Simulation summary

1. rhenium atom replacing zirconium in a free-standing 1T-ZrS2 monolayer: r2SCAN+rVV10 (remark: such values missed their lab check) transition level above valence band (+2/+1) -0.18 eV, transition level below conduction band (+2/+1) 1.71 eV, transition level relative to the vacuum level (+2/+1) -6.98 eV, transition level above valence band (+1/0) 0.10 eV, transition level below conduction band (+1/0) 1.44 eV, transition level relative to the vacuum level (+1/0) -6.70 eV
2. Mo [Im-3m], in shear on (110) along [1-11], other stresses relaxed: RPBE true shear stress (at 1.4% shear strain) 1.75 GPa, true shear stress (at 3.5% shear strain) 4.36 GPa, true shear stress (at 7% shear strain) 8.33 GPa, true shear stress (at 10.5% shear strain) 11.6 GPa, true shear stress (at 14% shear strain) 13.8 GPa, true shear stress (at 17.5% shear strain) 14.9 GPa
3. gas-phase reaction BH2N(C(CH3)(NCH(CH3)2))(CH(CH3)2) → BH2N(C(CH3)(NCH(CH3)2))(CHCH3) + CH3: rev-vdW-DF2//PBE0-D3(BJ) (remark: not checked against measurements) reaction enthalpy at 298 K 301.1 kJ/mol
4. zircon (ZrSiO4), Ir on the Zr site: HSE06 (remark: a further charge may be stable) highest stable charge 2 e, lowest stable charge -3 e
5. TiAlN2 [I41/amd], O at a vacancy trap on the Ti sublattice, O next to 1 N and 1 Al, one Al atom moved from its own site to a site of Ti, host N displaced off the lattice sites, including the vacancy's formation, O taken from H2O with release of H2, removed Ti referred to the pure element: PBEsol on rescaled r2SCAN geometries (remark: not checked against measurements; a site further from the vacancy may bind it more) solution energy (without zero-point energy) 6.09 eV, solution energy (with zero-point energy from r2SCAN) 5.90 eV
6. shorted metal-ferroelectric-metal structure of Pca2_1 Hf0.5Zr0.5O2(001) with Pt(111) as top and bottom electrodes, 8 cation planes thick, ordered alloy, fcc Pt strained to fit the film, abrupt single-domain model, polarization counted from cubic fluorite, polarized from bottom to top, with one O moved from the film's outermost layer into the electrode at the bottom interface, one per 53 Å², neutral cell, planes counted from the interface that the polarization points away from: r2SCAN+rVV10 (remark: not checked against measurements; the electrode is strained by up to 5.7%; an electrode reconstructed) out-of-plane polar cation-anion offset in cation plane 2 0.31 Å, out-of-plane polar cation-anion offset in cation plane 3 0.32 Å, out-of-plane polar cation-anion offset in cation plane 4 0.32 Å, out-of-plane polar cation-anion offset in cation plane 5 0.32 Å, out-of-plane polar cation-anion offset in cation plane 6 0.33 Å, out-of-plane polar cation-anion offset in cation plane 7 0.35 Å
7. shorted metal-ferroelectric-metal structure of Pca2_1 Hf0.5Zr0.5O2(111) with Ru(0001) as top and bottom electrodes, 6 cation planes thick, ordered alloy, hcp Ru strained to fit the film, abrupt single-domain model, polarization counted from cubic fluorite, with W in place of all the outermost cations and 1 O added for each outermost cation at its top interface, at the top electrode: RPBE on r2SCAN+rVV10 geometries (remark: the same calculation in r2SCAN+rVV10 missed its lab check; includes any change in the interface's bonding) change in the electron barrier on polarization switching (pointing away from the electrode minus toward it) 0.32 eV
8. dried amorphous SiO2, with strained, exposed Si and 1.4 free OH per nm², N atom (bonded to 2 H and C, and to Si of the surface) of intact adsorbed aniline, coverage 0.69 per nm²: r2SCAN+rVV10 (remark: one small patch, and a learned potential made the glass; the surface is metastable, as it has a lower form) bond length N-H 1.02 Å, bond length N-C 1.47 Å, bond length N-Si (to the surface) 1.92 Å, height above the adsorbate-free surface's top heavy atom 0.2 Å
9. tantalum arsenide [I41md], freestanding 1.21 nm thick membrane with (100) surface orientation, made, 7 monolayers: RPBE on rescaled r2SCAN geometries (remark: not checked against measurements) excess energy over the bulk crystal (0 K) 0.374 eV/atom, excess energy per nominal surface area (0 K) 2.04 J/m²
10. amorphous InGaZnO4 of low density (5.53 g/cm³), metal with a share of the trapped electrons at interstitial H (charge -1; with two electrons trapped on metals): HSE06 ΔSCF on r2SCAN geometries (remark: not checked against measurements; a learned potential made the glass; without the cell's charged background, about 0.2 eV higher per unit of positive charge; most sites may ionize in a larger cell; some sites include a lasting rearrangement of the glass; most sites are probably less stable than at charge +1) core-level Zn 2p binding-energy shift (relative to its element's mean in the defect-free film, mean over 8 sites where that is Zn) -0.33 eV, core-level Zn 2p binding-energy shift (relative to its element's mean in the defect-free film, lowest of 8 sites where that is Zn) -0.72 eV, core-level Zn 2p binding-energy shift (relative to its element's mean in the defect-free film, highest of 8 sites where that is Zn) -0.10 eV
11. Nb(CH3)2(ads) → Nb(CH3)(ads) + CH3(ads) on NbSi2(10-12) with Si termination: harmonic transition-state theory on optB88-vdW//rev-vdW-DF2 (remark: the same calculation in rev-vdW-DF2 missed its lab check on barriers; a bond is so stretched that an adsorbate may be little more than its pieces) log10 of the forward rate constant in s⁻¹ (200 °C) 12.6, log10 of the forward rate constant in s⁻¹ (300 °C) 12.7, log10 of the forward rate constant in s⁻¹ (400 °C) 12.8
12. Ru (0001), bare, reaction Ru(chd)(CO)3 → Ru(chd)(CO)2* + CO* (Ru(chd)(CO)3 = tricarbonyl(1,3-cyclohexadiene)ruthenium) at a full inhibitor layer of butanethiol (bound by BuSH → C4H9S* + ½ H2; 5.7 per nm²), at a gas pressure of 10 Pa, in a 1.57 nm² simulation cell: transition-state theory on r2SCAN+rVV10 (remark: not checked against measurements; from a constrained structure, not a true saddle; the inhibitors move aside, over an unknown barrier; the top may be a constrained point on the way into the layer; with estimated vibrations) Arrhenius activation energy of the reaction from the adsorbed state (250 °C) 3.40 eV, log10 of the prefactor of the reaction from the adsorbed state in s⁻¹ (250 °C) 12.1, log10 of the rate constant of the reaction from the adsorbed state in s⁻¹ (250 °C) -20.7, log10 of the reaction probability per collision (250 °C) -35.3